With r2SCAN meta-GGA, we obtain for ScHf3Zn4 (space group Pmmm) a Sc 3d PDOS per atom integrated over occupied states of 2.2, a Sc 3d-band center vs. EF (occupied states) of -1.57 eV, a Hf 5d PDOS per atom integrated over occupied states of 3.6, a Hf 5d-band center vs. EF (occupied states) of -1.86 eV, a Zn 3d PDOS per atom integrated over occupied states of 9.9 and a Zn 3d-band center vs. EF (occupied states) of -7.30 eV. With r2SCAN meta-GGA, we obtain for CaCd2P2 (space group P-3m1) a Cd 4d PDOS per atom integrated over occupied states of 10, an occupied Cd 4d band center relative to the valence band maximum of -8.88 eV, a P 3p PDOS per atom integrated over occupied states of 4.8 and an occupied P 3p band center relative to the valence band maximum of -2.40 eV. Calculations on RaHCl (space group P4/nmm, no. 129) with r2SCAN+rVV10 yield a H 1s PDOS per atom integrated over occupied states of 1.7, an occupied H 1s band center relative to the valence band maximum of -0.29 eV, a Cl 3p PDOS per atom integrated over occupied states of 5.8 and an occupied Cl 3p band center relative to the valence band maximum of -2.49 eV. Calculations on Ti4Ni2In5 (space group P2/m, no. 10) with r2SCAN meta-GGA yield a Ti 3d PDOS per atom integrated over occupied states of 2.9, a Ti 3d-band center vs. EF (occupied states) of -1.79 eV, a Ni 3d PDOS per atom integrated over occupied states of 8.8, a Ni 3d-band center vs. EF (occupied states) of -2.60 eV, an In 5s PDOS per atom integrated over occupied states of 1.1 and an In 5s-band center vs. EF (occupied states) of -6.10 eV. With r2SCAN meta-GGA, we obtain for Sc3AuGa3 (space group Imm2, no. 44) a Ga 4p PDOS per atom integrated over occupied states of 2.5 and a Ga 4p-band center vs. EF (occupied states) of -2.78 eV. Calculations on EuPaIr2 (space group Pmmn) with r2SCAN meta-GGA yield a Eu 5d PDOS per atom integrated over occupied states of 1.6, a Eu 5d-band center vs. EF (occupied states) of -2.52 eV, a Eu 4f PDOS per atom integrated over occupied states of 6.8, a Eu 4f-band center vs. EF (occupied states) of -0.33 eV, a Pa 6d PDOS per atom integrated over occupied states of 3.0 and a Pa 6d-band center vs. EF (occupied states) of -3.29 eV. With r2SCAN meta-GGA, we obtain for YCoGe2 (space group Immm, no. 71) a Ge 4p PDOS per atom integrated over occupied states of 2.8 and a Ge 4p-band center vs. EF (occupied states) of -3.12 eV. Calculations on Cs3U3NpS8 (space group R-3m) with r2SCAN+rVV10 yield a Cs 5p PDOS per atom integrated over occupied states of 6.0, a Cs 5p-band center vs. EF (occupied states) of -10.09 eV, a U 6d PDOS per atom integrated over occupied states of 2.1, a U 5f PDOS per atom integrated over occupied states of 3.0, a U 5f-band center vs. EF (occupied states) of -0.89 eV and a Np 6d PDOS per atom integrated over occupied states of 2.0. With r2SCAN+rVV10, we obtain for K3PbIn3Br8 (space group R-3m, no. 166) a K 3p PDOS per atom integrated over occupied states of 6.0, an occupied K 3p band center relative to the valence band maximum of -12.79 eV, a Pb 6s PDOS per atom integrated over occupied states of 2.0, an occupied Pb 6s band center relative to the valence band maximum of -6.85 eV, a Pb 6p PDOS per atom integrated over occupied states of 1.4 and an In 5s PDOS per atom integrated over occupied states of 1.9. With r2SCAN meta-GGA, we obtain for Ce3PrNd2N6 (space group C2/m, no. 12) a Ce 5d PDOS per atom integrated over occupied states of 1.6, a Ce 5d-band center vs. EF (occupied states) of -2.88 eV, a Ce 4f PDOS per atom integrated over occupied states of 1.0, a Ce 4f-band center vs. EF (occupied states) of -1.13 eV, a Pr 5d PDOS per atom integrated over occupied states of 1.6 and a Pr 5d-band center vs. EF (occupied states) of -2.59 eV. Calculations on yttrium sulphate (Y2(SO4)3) (space group Pbcn, no. 60) with r2SCAN meta-GGA yield an Y 4d PDOS per atom integrated over occupied states of 1.1, an occupied Y 4d band center relative to the valence band maximum of -4.02 eV, a S 3p PDOS per atom integrated over occupied states of 1.2, an occupied S 3p band center relative to the valence band maximum of -6.07 eV, an O 2p PDOS per atom integrated over occupied states of 4.9 and an occupied O 2p band center relative to the valence band maximum of -2.67 eV. With r2SCAN meta-GGA, we obtain for Y2FeGe2 (space group C2/m, no. 12) an Y 4d PDOS per atom integrated over occupied states of 2.1, an Y 4d-band center vs. EF (occupied states) of -2.25 eV, a Fe 3d PDOS per atom integrated over occupied states of 6.7, a Fe 3d-band center vs. EF (occupied states) of -2.59 eV, a Ge 4s PDOS per atom integrated over occupied states of 1.4 and a Ge 4s-band center vs. EF (occupied states) of -8.92 eV. Calculations on YZr2Ga (space group Cmcm, no. 63) with r2SCAN meta-GGA yield an Y 4d PDOS per atom integrated over occupied states of 1.8, an Y 4d-band center vs. EF (occupied states) of -1.34 eV, a Zr 4d PDOS per atom integrated over occupied states of 3.1, a Zr 4d-band center vs. EF (occupied states) of -1.21 eV, a Ga 4s PDOS per atom integrated over occupied states of 1.2 and a Ga 4s-band center vs. EF (occupied states) of -6.11 eV. With r2SCAN meta-GGA, we obtain for Hf3Si (space group Pm-3m, no. 221) a Hf 5d PDOS per atom integrated over occupied states of 3.1, a Hf 5d-band center vs. EF (occupied states) of -2.04 eV, a Si 3p PDOS per atom integrated over occupied states of 3.1 and a Si 3p-band center vs. EF (occupied states) of -3.40 eV. With r2SCAN+U, we obtain for CoTiNbO6 (space group P42nm, no. 102) a Co 3d PDOS per atom integrated over occupied states of 7.1, an occupied Co 3d band center relative to the valence band maximum of -2.33 eV, a Ti 3d PDOS per atom integrated over occupied states of 1.8, an occupied Ti 3d band center relative to the valence band maximum of -3.66 eV, a Nb 4d PDOS per atom integrated over occupied states of 2.4 and an occupied Nb 4d band center relative to the valence band maximum of -4.24 eV. With r2SCAN+rVV10, we obtain for TlPaBr6 (space group C2/m) a Tl 6s PDOS per atom integrated over occupied states of 2.0, an occupied Tl 6s band center relative to the valence band maximum of -3.22 eV, a Tl 6p PDOS per atom integrated over occupied states of 0.7, a Pa 6d PDOS per atom integrated over occupied states of 2.6, a Pa 5f PDOS per atom integrated over occupied states of 1.6 and an occupied Pa 5f band center relative to the valence band maximum of -1.00 eV. With r2SCAN meta-GGA, we obtain for perovskite holmium scandium oxide a Ho 5d PDOS per atom integrated over occupied states of 1.2, an occupied Ho 5d band center relative to the valence band maximum of -2.29 eV, a Sc 3d PDOS per atom integrated over occupied states of 1.2, an occupied Sc 3d band center relative to the valence band maximum of -2.30 eV, an O 2p PDOS per atom integrated over occupied states of 5.0 and an occupied O 2p band center relative to the valence band maximum of -1.68 eV. Calculations on LaAgIn2 (space group I4/mmm) with r2SCAN meta-GGA yield a La 5d PDOS per atom integrated over occupied states of 2.5, a La 5d-band center vs. EF (occupied states) of -2.09 eV, a La 4f PDOS per atom integrated over occupied states of 0.1, a La 4f-band center vs. EF (occupied states) of -1.66 eV, an Ag 4d PDOS per atom integrated over occupied states of 9.7 and an Ag 4d-band center vs. EF (occupied states) of -5.04 eV. Calculations on HoMn2 (space group P63/mmc, no. 194) with r2SCAN meta-GGA yield a Ho 5d PDOS per atom integrated over occupied states of 2.4, a Ho 5d-band center vs. EF (occupied states) of -1.69 eV, a Mn 3d PDOS per atom integrated over occupied states of 5.5 and a Mn 3d-band center vs. EF (occupied states) of -3.24 eV. Calculations on Ti4InBiN2 (space group P-6m2, no. 187) with r2SCAN meta-GGA yield a Bi 6s PDOS per atom integrated over occupied states of 1.7, a Bi 6s-band center vs. EF (occupied states) of -11.99 eV, a Bi 6p PDOS per atom integrated over occupied states of 3.3, a Bi 6p-band center vs. EF (occupied states) of -3.96 eV, a N 2p PDOS per atom integrated over occupied states of 4.1 and a N 2p-band center vs. EF (occupied states) of -5.54 eV. With r2SCAN meta-GGA, we obtain for Ta3NbGa2B2 (space group P3m1, no. 156) a Ta 5d PDOS per atom integrated over occupied states of 3.9, a Ta 5d-band center vs. EF (occupied states) of -2.81 eV, a Nb 4d PDOS per atom integrated over occupied states of 4.1, a Nb 4d-band center vs. EF (occupied states) of -2.61 eV, a Ga 4s PDOS per atom integrated over occupied states of 1.2 and a Ga 4s-band center vs. EF (occupied states) of -6.24 eV. Calculations on Ni7InGe2 (space group I4/mmm, no. 139) with r2SCAN meta-GGA yield a Ni 3d PDOS per atom integrated over occupied states of 8.9, a Ni 3d-band center vs. EF (occupied states) of -1.86 eV, an In 5s PDOS per atom integrated over occupied states of 1.3, an In 5s-band center vs. EF (occupied states) of -6.81 eV, an In 5p PDOS per atom integrated over occupied states of 2.5 and an In 5p-band center vs. EF (occupied states) of -3.77 eV. With r2SCAN meta-GGA, we obtain for Na4H3Cl (space group R-3m) a H 1s PDOS per atom integrated over occupied states of 1.6, an occupied H 1s band center relative to the valence band maximum of -0.60 eV, a Cl 3p PDOS per atom integrated over occupied states of 5.8 and an occupied Cl 3p band center relative to the valence band maximum of -2.21 eV. Calculations on BaYPuO6 (space group P-31c, no. 163) with r2SCAN+U yield a Pu 5f PDOS per atom integrated over occupied states of 4.7, an occupied Pu 5f band center relative to the valence band maximum of -1.74 eV, an O 2p PDOS per atom integrated over occupied states of 4.7 and an occupied O 2p band center relative to the valence band maximum of -1.83 eV. With r2SCAN+U, we obtain for Ba2Cu3CmO6 (space group P4/mmm, no. 123) a Cm 5f electron count per atom (filled states) of 7.1, a center of gravity of occupied Cm 5f states relative to the valence band edge Ev of -1.28 eV, an O 2p PDOS per atom integrated over occupied states of 5.2 and an occupied O 2p band center relative to the valence band maximum of -2.86 eV. With r2SCAN+U, we obtain for LiNpMo2O8 (space group C2, no. 5) a Np 6d PDOS per atom integrated over occupied states of 1.1, an occupied Np 6d band center relative to the valence band maximum of -5.68 eV, a Np 5f PDOS per atom integrated over occupied states of 4.1, an occupied Np 5f band center relative to the valence band maximum of -0.24 eV, a Mo 4d PDOS per atom integrated over occupied states of 3.4 and an occupied Mo 4d band center relative to the valence band maximum of -6.39 eV. Calculations on Rb2IF5 (space group P-1, no. 2) with r2SCAN meta-GGA yield a Rb 4p PDOS per atom integrated over occupied states of 6.0, an occupied Rb 4p band center relative to the valence band maximum of -8.20 eV, an I 5p PDOS per atom integrated over occupied states of 3.0, an occupied I 5p band center relative to the valence band maximum of -3.22 eV, a F 2p PDOS per atom integrated over occupied states of 5.6 and an occupied F 2p band center relative to the valence band maximum of -2.98 eV. Calculations on CaLaCoO4 (space group I4mm, no. 107) with r2SCAN+U yield a La 5d PDOS per atom integrated over occupied states of 1.2, an occupied La 5d band center relative to the valence band maximum of -2.71 eV, a La 4f PDOS per atom integrated over occupied states of 0.2, an occupied La 4f band center relative to the valence band maximum of -1.81 eV, a Co 3d PDOS per atom integrated over occupied states of 7.1 and an occupied Co 3d band center relative to the valence band maximum of -2.38 eV. Calculations on NiRu3As4 (space group Pm, no. 6) with r2SCAN meta-GGA yield a Ni 3d PDOS per atom integrated over occupied states of 8.8, a Ni 3d-band center vs. EF (occupied states) of -2.23 eV, a Ru 4d PDOS per atom integrated over occupied states of 7.4, a Ru 4d-band center vs. EF (occupied states) of -2.70 eV, an As 4s PDOS per atom integrated over occupied states of 1.6 and an As 4s-band center vs. EF (occupied states) of -12.06 eV. With r2SCAN+rVV10, we obtain for Cs3Y3ThTe8 (space group R-3m) a Te 5s PDOS per atom integrated over occupied states of 1.7, an occupied Te 5s band center relative to the valence band maximum of -10.06 eV, a Te 5p PDOS per atom integrated over occupied states of 4.7 and an occupied Te 5p band center relative to the valence band maximum of -1.54 eV. Calculations on BiOSe (space group I4/mmm) with r2SCAN meta-GGA yield a Se 4p PDOS per atom integrated over occupied states of 4.3 and an occupied Se 4p band center relative to the valence band maximum of -2.53 eV. Calculations on C3H13Cl2N3OPt (space group P-1, no. 2) with r2SCAN+rVV10 yield a C 2p PDOS per atom integrated over occupied states of 2.8, an occupied C 2p band center relative to the valence band maximum of -6.87 eV, an O 2p PDOS per atom integrated over occupied states of 4.7, an occupied O 2p band center relative to the valence band maximum of -4.65 eV, a Cl 3p PDOS per atom integrated over occupied states of 5.5 and an occupied Cl 3p band center relative to the valence band maximum of -3.42 eV.